Calculated properties

Task: estimate the transition-state theory on ωB97M-V//r²SCAN+rVV10 result for the reaction GaCl3(g) → GaCl2* + Cl* (dissociative adsorption; GaCl2 goes to the Sb atom and Cl to the Ga atom) at two bonded surface atoms (bare Ga and bare Sb) on clean GaSb (110) facet (1.58 nm² slab cell) (remark: r2SCAN+rVV10 missed its lab check on barriers).
Answer: log k (base 10, s⁻¹) referenced to the adsorbed state, T = 400 °C 6.8, log k (base 10, s⁻¹) referenced to the adsorbed state, T = 550 °C 7.9 and log k (base 10, s⁻¹) referenced to the adsorbed state, T = 700 °C 8.7

Task: estimate the transition-state theory on HSE06-D3(BJ)//r²SCAN+rVV10 with a CCSD(T) cluster correction result for the reaction I* + H* → HI(g) (recombinative desorption) at two bonded surface atoms (Ge-I and Sn-H) on otherwise H-passivated Ge(110) surface (1.36 nm² slab cell) (remark: r2SCAN+rVV10 missed its lab check on barriers; the products lie above the transition state).
Answer: log k (base 10, s⁻¹), 300 °C -2.0, log k (base 10, s⁻¹), 400 °C 0.3 and log k (base 10, s⁻¹), 500 °C 1.9

Q: What does transition-state theory on RPBE//r²SCAN+rVV10 give for the reaction GeH3* → GeH2* + H* (decomposition of an adsorbed fragment; the group's H moves to a surface Ge atom that is three or more bonds from its site, and its Ge atom bonds to a surface Ge atom that is two bonds from its site) at the two atoms of one dimer (Ge-GeH3 and Ge-H) on otherwise clean silicon (001)-(2×1) surface whose top atomic layer is germanium (2.36 nm² slab cell) (remark: r2SCAN+rVV10 missed its lab check on barriers; a state with two lone dangling bonds may have a lower, spin-polarized form)?
A: The log k (base 10, s⁻¹), 400 °C is 3.9, the log k (base 10, s⁻¹), 600 °C is 5.8, the log k (base 10, s⁻¹), 800 °C is 6.9 and the log k (base 10, s⁻¹), 1000 °C is 7.8.

Q: What does transition-state theory on RPBE//r²SCAN+rVV10 give for the reaction O-Ru(C5H5)* + O3 → O-Ru(C5H5O3)* (oxidant's insertion; following O-H* + RuCp2 → O-Ru(C5H5)* + CpH; the grafted Ru is bonded to one O and one OH of the surface) on α-cristobalite SiO2(101) terminated by 4.9 non-geminal single silanol groups per nm² (1.63 nm² slab cell) (remark: not checked against measurements; a barrierless path may exist; a spin crossing wasn't calculated; its electronic state is in doubt; one determinant describes ozone poorly; the surface has already gained unpaired spins)?
A: The log k (base 10, s⁻¹) referenced to the adsorbed state, T = 100 °C is 1.9, the log k (base 10, s⁻¹) referenced to the adsorbed state, T = 200 °C is 4.3, the log k (base 10, s⁻¹) referenced to the adsorbed state, T = 300 °C is 5.8 and the log k (base 10, s⁻¹) referenced to the adsorbed state, T = 400 °C is 6.9.

Task: estimate the transition-state theory on rev-vdW-DF2//r²SCAN+rVV10 result for the reaction O-H* + Ti(OMe)4 → O-Ti(OMe)3* + MeOH (first ligand exchange) on hydroxylated α-phase Al2O3(0001) at 15.3 bridging OH per nm² (periodic cell with a 1.37 nm² cross section) (remark: r2SCAN+rVV10 missed its lab check on barriers; a higher saddle may lie on the way).
Answer: decadic logarithm of the unimolecular rate constant (s⁻¹) for reaction of the adsorbed complex at 100 °C 5.2, decadic logarithm of the unimolecular rate constant (s⁻¹) for reaction of the adsorbed complex at 200 °C 6.6, decadic logarithm of the unimolecular rate constant (s⁻¹) for reaction of the adsorbed complex at 300 °C 7.6 and decadic logarithm of the unimolecular rate constant (s⁻¹) for reaction of the adsorbed complex at 400 °C 8.2

Task: estimate the transition-state theory on r²SCAN+rVV10 result for the etch step (*Si)3Si(OH) + HF(g) + HF(g) → (*Si)2SiF(OH) + *SiH + HF(g) (HF breaking the Si-Si back bond, with a second HF as the proton's relay) on Si(111), with one OH on each top Si atom (1.15 nm² cell) (remark: this method missed its lab check on barriers).
Answer: decadic logarithm of the barrier-crossing rate constant in s⁻¹ from the adsorbed state at 25 °C -18.3, decadic logarithm of the barrier-crossing rate constant in s⁻¹ from the adsorbed state at 250 °C -4.4 and decadic logarithm of the barrier-crossing rate constant in s⁻¹ from the adsorbed state at 600 °C 3.2

Q: What does transition-state theory on HSE06-D3(BJ)//r²SCAN+rVV10 give for the ligand transfer F* + AlH(CH3)2 → H* + AlF(CH3)2, which hands H to a top Hf atom (originally bonded to 6 F) on non-crystalline HfF4 (lateral cell area of 1.39 nm²) (remark: r2SCAN+rVV10 missed its lab check on barriers; a lower path may exist; one site of one small amorphous model; the barrier may be largely the molecule's release from another site; the products lie above the transition state)?
A: The common logarithm of the elementary-step rate constant in s⁻¹ at 150 °C, referenced to the adsorbed state is -1.1, the common logarithm of the elementary-step rate constant in s⁻¹ at 250 °C, referenced to the adsorbed state is 1.5 and the common logarithm of the elementary-step rate constant in s⁻¹ at 350 °C, referenced to the adsorbed state is 3.2.

Q: What does transition-state theory on RPBE//r²SCAN+rVV10 give for the etch step (*N)2(*NH)TiF + HF(g) + H2O(g) → (*N)2TiF2···*NH2 + H2O(g) (HF adding across the Ti-N back bond (to *NH), with H2O as the proton's relay; Ti in place of the reacting Si atom) on (0001) surface of β-Si3N4 terminated by NH2 (6.0 nm⁻²) and NH (6.0 nm⁻²) (periodic slab with a lateral area of 1.50 nm²) (remark: r2SCAN+rVV10 missed its lab check on barriers; a lower path may exist)?
A: The decadic logarithm of the barrier-crossing rate constant in s⁻¹ from the adsorbed state at 25 °C is -7.1, the decadic logarithm of the barrier-crossing rate constant in s⁻¹ from the adsorbed state at 250 °C is 1.5 and the decadic logarithm of the barrier-crossing rate constant in s⁻¹ from the adsorbed state at 600 °C is 6.2.

Q: What does transition-state theory on HSE06-D3(BJ)//r²SCAN+rVV10 give for the reaction SiCl2* → SiCl* + Cl* (decomposition of an adsorbed fragment; the group's Cl moves to a surface Ge atom that is two bonds from its site) bridging the two atoms of one dimer (Ge and Ge) on otherwise clean Ge(001)-2×1 (2.56 nm² cell) (remark: r2SCAN+rVV10 missed its lab check on barriers)?
A: The log k (base 10, s⁻¹), 300 °C is 4.6, the log k (base 10, s⁻¹), 400 °C is 5.8 and the log k (base 10, s⁻¹), 500 °C is 6.7.

Q: What does transition-state theory on HSE06-D3(BJ)//r²SCAN+rVV10 give for the reaction O-H* + WF6 → O-WF5* + HF (first ligand exchange) on GaAs(110) surface with every top-layer Ga capped by one OH and every top-layer As capped by one H (1.35 nm² slab cell) (remark: r2SCAN+rVV10 missed its lab check on barriers)?
A: The log k (base 10, s⁻¹) referenced to the adsorbed state, T = 400 °C is 6.5.

Task: estimate the transition-state theory on r²SCAN+rVV10 result for the reaction O-H* + WF6 → O-WF5* + HF (first ligand exchange) on hydroxylated wurtzite ZnO(10-10), with 3.0 terminal OH, 3.0 bridging OH and 3.0 H2O per nm² (1.34 nm² cell) (remark: this method missed its lab check on barriers; other bonds change too).
Answer: log k (base 10, s⁻¹) referenced to the adsorbed state, T = 100 °C -2.3, log k (base 10, s⁻¹) referenced to the adsorbed state, T = 200 °C 0.9, log k (base 10, s⁻¹) referenced to the adsorbed state, T = 300 °C 3.0 and log k (base 10, s⁻¹) referenced to the adsorbed state, T = 400 °C 4.5

Q: What does transition-state theory on ωB97M-V//r²SCAN+rVV10 give for the ligand transfer O* + Hhfac → O-H* + hfac*, which hands hfac to a top Ti atom (originally bonded to 5 O) on clean (110) facet of rutile-structured TiO2 (lateral cell area of 1.15 nm²) (remark: not checked against measurements; sensitive to the slab's thickness)?
A: The common logarithm of the elementary-step rate constant in s⁻¹ at 150 °C, referenced to the adsorbed state is 9.7, the common logarithm of the elementary-step rate constant in s⁻¹ at 250 °C, referenced to the adsorbed state is 10.3 and the common logarithm of the elementary-step rate constant in s⁻¹ at 350 °C, referenced to the adsorbed state is 10.8.

Task: estimate the transition-state theory on rev-vdW-DF2//r²SCAN+rVV10 result for the reaction O-GaEt2* + O3 → O-GaEt(CH2CH2-OOOH)* (oxidant's insertion; following O-H* + GaEt3 → O-GaEt2* + C2H6; the grafted Ga is bonded to one O and one OH of the surface) on hydroxyl-terminated β-Ga2O3(010), 5.8 terminal OH and 5.8 bridging OH per nm² (1.37 nm² slab cell) (remark: not checked against measurements; a higher saddle may lie on the way; a lower path may exist; an electron probably moves on adsorption; one determinant describes ozone poorly; the surface has already gained unpaired spins).
Answer: log k (base 10, s⁻¹) referenced to the adsorbed state, T = 100 °C 3.5, log k (base 10, s⁻¹) referenced to the adsorbed state, T = 200 °C 5.5, log k (base 10, s⁻¹) referenced to the adsorbed state, T = 300 °C 6.7 and log k (base 10, s⁻¹) referenced to the adsorbed state, T = 400 °C 7.6

Task: estimate the transition-state theory on HSE06-D3(BJ)//r²SCAN+rVV10 result for the reaction O-H* + ZnEt2 → O-ZnEt* + C2H6 (first ligand exchange) on hydroxylated monoclinic ZrO2(-111), with 4.5 bridging OH per nm² (1.33 nm² cell) (remark: r2SCAN+rVV10 missed its lab check on barriers; a higher saddle may lie on the way; a lower path may exist).
Answer: decadic logarithm of the unimolecular rate constant (s⁻¹) for reaction of the adsorbed complex at 100 °C -2.1, decadic logarithm of the unimolecular rate constant (s⁻¹) for reaction of the adsorbed complex at 200 °C 0.9, decadic logarithm of the unimolecular rate constant (s⁻¹) for reaction of the adsorbed complex at 300 °C 2.9 and decadic logarithm of the unimolecular rate constant (s⁻¹) for reaction of the adsorbed complex at 400 °C 4.3

Q: What does transition-state theory on ωB97M-V//r²SCAN+rVV10 give for the reaction O-H* + SnCl4 → O-SnCl3* + HCl (first ligand exchange) on hydroxylated bixbyite In2O3(111) with 3.4 bridging OH/nm² (1.78 nm² slab cell) (remark: r2SCAN+rVV10 missed its lab check on barriers; a lower path may exist; the products lie above the transition state)?
A: The log k (base 10, s⁻¹) referenced to the adsorbed state, T = 100 °C is -4.9, the log k (base 10, s⁻¹) referenced to the adsorbed state, T = 200 °C is -1.1, the log k (base 10, s⁻¹) referenced to the adsorbed state, T = 300 °C is 1.5 and the log k (base 10, s⁻¹) referenced to the adsorbed state, T = 400 °C is 3.2.

Q: What does transition-state theory on rev-vdW-DF2//r²SCAN+rVV10 give for the reaction H2O → OH* + H* (dissociative adsorption) on adsorbate-free monoclinic WO3(001) (1.08 nm² slab cell) (remark: r2SCAN+rVV10 missed its lab check on barriers)?
A: The log k (base 10, s⁻¹) referenced to the adsorbed state, T = 400 °C is 4.2.

Q: What does transition-state theory on HSE06-D3(BJ)//r²SCAN+rVV10 give for the reaction O-H* + AlMe3 → O-AlMe2* + CH4 (first ligand exchange) on 4H-SiC(0001) with every top-layer Si capped by one OH (periodic cell with a 0.98 nm² cross section) (remark: r2SCAN+rVV10 missed its lab check on barriers; a lower path may exist; on the hexagonally stacked one of this polytype's two terraces)?
A: The decadic logarithm of the unimolecular rate constant (s⁻¹) for reaction of the adsorbed complex at 300 °C is 8.3 and the decadic logarithm of the unimolecular rate constant (s⁻¹) for reaction of the adsorbed complex at 400 °C is 8.9.

Task: estimate the transition-state theory on rev-vdW-DF2//r²SCAN+rVV10 result for the reaction TiCl2* → TiCl* + Cl* (further dissociation; following TiCl4 → TiCl3* + Cl* and then TiCl3* → TiCl2* + Cl*; the grafted Ti is bonded to four W of the surface) on adsorbate-free W(110) (1.13 nm² slab cell) (remark: not checked against measurements).
Answer: log k (base 10, s⁻¹), 100 °C 3.3, log k (base 10, s⁻¹), 200 °C 5.3, log k (base 10, s⁻¹), 300 °C 6.6 and log k (base 10, s⁻¹), 400 °C 7.5

Q: What does transition-state theory on rev-vdW-DF2//r²SCAN+rVV10 give for the reaction BCl3 → BCl2* + Cl* (dissociative adsorption) on bare TiN(100) facet (1.16 nm² slab cell) (remark: r2SCAN+rVV10 missed its lab check on barriers)?
A: The log k (base 10, s⁻¹) referenced to the adsorbed state, T = 100 °C is 11.0, the log k (base 10, s⁻¹) referenced to the adsorbed state, T = 200 °C is 11.4, the log k (base 10, s⁻¹) referenced to the adsorbed state, T = 300 °C is 11.7 and the log k (base 10, s⁻¹) referenced to the adsorbed state, T = 400 °C is 11.8.

Q: What does transition-state theory on r²SCAN+rVV10 give for the ligand transfer F* + SnCl4 → Cl* + SnFCl3, which hands Cl to a top Zn atom (originally bonded to 5 F) on ZnF2(110) (1.65 nm² cell) (remark: this method missed its lab check on barriers; a higher saddle may lie on the way; the products lie above the transition state)?
A: The common logarithm of the elementary-step rate constant in s⁻¹ at 150 °C, referenced to the adsorbed state is 9.7, the common logarithm of the elementary-step rate constant in s⁻¹ at 250 °C, referenced to the adsorbed state is 10.1 and the common logarithm of the elementary-step rate constant in s⁻¹ at 350 °C, referenced to the adsorbed state is 10.4.

Q: What does transition-state theory on r²SCAN+rVV10 give for the reaction NH3(g) + CH3* → NH2* + CH4(g) (exchange with a surface group; the molecule's H atom bonds to the surface group's C atom, and the rest of the molecule stays on the surface) at a surface Ga atom on otherwise H-covered Al0.5Ga0.5N(0001) (H on three top atoms in four, a neighbouring Ga bears H, 1.02 nm² cell) (remark: not checked against measurements; one random arrangement of the alloy)?
A: The decadic logarithm of the unimolecular rate constant (s⁻¹) for reaction of the adsorbed complex at 700 °C is 6.0, the decadic logarithm of the unimolecular rate constant (s⁻¹) for reaction of the adsorbed complex at 900 °C is 7.3 and the decadic logarithm of the unimolecular rate constant (s⁻¹) for reaction of the adsorbed complex at 1100 °C is 8.2.

Task: estimate the transition-state theory on ωB97M-V//r²SCAN+rVV10 result for the reaction AsH2C(CH3)3(g) → AsHC(CH3)3* + H* (dissociative adsorption; AsHC(CH3)3 goes to the In atom and H to the As atom) at two bonded surface atoms (bare In and bare As) on clean InAs (110) facet (1.57 nm² slab cell) (remark: r2SCAN+rVV10 missed its lab check on barriers).
Answer: log k (base 10, s⁻¹) referenced to the adsorbed state, T = 400 °C 1.4, log k (base 10, s⁻¹) referenced to the adsorbed state, T = 550 °C 3.5 and log k (base 10, s⁻¹) referenced to the adsorbed state, T = 700 °C 5.0

Q: What does transition-state theory on r²SCAN+rVV10 give for the reaction NH3 → NH2* + H* (dissociative adsorption) on bare RuO2(110) (1.18 nm² cell) (remark: this method missed its lab check on barriers; r2SCAN+rVV10's magnetism here may be an artefact)?
A: The log k (base 10, s⁻¹) referenced to the adsorbed state, T = 100 °C is 6.1, the log k (base 10, s⁻¹) referenced to the adsorbed state, T = 200 °C is 7.4, the log k (base 10, s⁻¹) referenced to the adsorbed state, T = 300 °C is 8.3 and the log k (base 10, s⁻¹) referenced to the adsorbed state, T = 400 °C is 8.9.

Task: estimate the transition-state theory on RPBE//r²SCAN+rVV10 result for the ligand transfer F* + Hacac → acac* + HF, which hands acac to a top Al atom (originally bonded to 5 F) on non-crystalline AlF3 (lateral cell area of 1.39 nm²) (remark: r2SCAN+rVV10 missed its lab check on barriers; a higher saddle may lie on the way; a lower path may exist; one site of one small amorphous model; the barrier may be largely the molecule's release from another site; the products lie above the transition state).
Answer: common logarithm of the elementary-step rate constant in s⁻¹ at 150 °C, referenced to the adsorbed state -0.8, common logarithm of the elementary-step rate constant in s⁻¹ at 250 °C, referenced to the adsorbed state 2.0 and common logarithm of the elementary-step rate constant in s⁻¹ at 350 °C, referenced to the adsorbed state 3.8